Computed values

## Pb4SnS5 (C2/m), (100) face, t_film = 12.0 Å
HSE06 results
electron affinity χ: 3.49 eV

## Ti3AuC (Cmcm), neutral Ti antisite on the Au site (Ti_Au), 30-atom supercell, referenced to the pure elements
PET-OMat-S (machine-learned potential) results
E_form: 1.66 eV

## Zn2SiO4 (I-42m), (101) face, t_film = 12.1 Å
PBEsol results
calculated minimum direct band gap: 2.898 eV
experimental value: bulk Zn2SiO4 (willemite, R-3): band gap 5.4 eV

## Sr2ScO3F (P4/nmm), neutral Sr vacancy (V_Sr) (5-fold site), 28-atom supercell, referenced to the pure elements
PBEsol results
E_form: 8.49 eV